Simulation summary

compound; case; theory; remark; segregation energy at the most stable site, relative to a substitutional site in bulk Au (negative = favorable segregation) [eV]
F solute at the Σ5(310)[001] STGB in fcc Au; Γ = 1/0.54 atoms/nm²; r2SCAN; this method missed its lab check; -0.25